DFT results

crystal, system, functional, remark, distance from the attacked Ge to the leaving S [Å], distance from the attacked Ge to the molecule's Cl [Å], distance from the molecule's Cl to the transferred H [Å], distance from the leaving S to the transferred H [Å]
vitreous GeS2, "reaction Ge-S + HCl → Ge-Cl + H-S of one molecule with one Ge-S bond, pre-reaction complex at one 2.34 Å bond chosen for a low-energy transition state, attacked Ge bonded to 2 S, leaving S bonded to 2 Ge, Ge–S–Ge angle 83°", r²SCAN+rVV10, a learned potential made the glass, 2.34, 3.10, 1.32, 4.18